## low-density amorphous structure of InGaZnO₄ at 5.53 grams per cubic centimetre, In atom (neighbours O at 2.07, 2.09, 2.13, 2.14 and 2.24 Å; nearest metal In at 3.01 Å; 5.65 Å from the defect) at an O vacancy (charge +1; the missing O was bonded to 3 In; nearest metals In at 1.9 Å, In at 2.0 Å, In at 2.6 Å, Ga at 2.9 Å and In at 3.1 Å)
DFT-r2SCAN results
remark: not checked against measurements; a learned potential made the glass; this method's Ga and In couplings were 30 to 70% too small in two measured radicals; the isotropic part lacks core polarization; this form is never the stable one in HSE06
isotropic hyperfine constant A_iso of ¹¹⁵In: 26.3 MHz
principal hyperfine parameter A_ii of ¹¹⁵In (smallest in magnitude): 25.0 MHz
¹¹⁵In hyperfine interaction along the principal axis of second-strongest coupling: 25.5 MHz
¹¹⁵In A-tensor principal value (largest by absolute value): 28.3 MHz